DFT results

crystal, symmetry, system, functional, remark, mean distance to the nearest neighbour [Å], distance between the film's outermost nuclei [Å], shortest distance between two atoms [Å]
CoNiGeSi, "Pmm2, orthorhombic", "(110) surface, d_slab = 6.7 Å", r²SCAN, doubtful: the cell's symmetry or starting geometry may have kept it from a lower structure, 2.322, 4.686, 2.284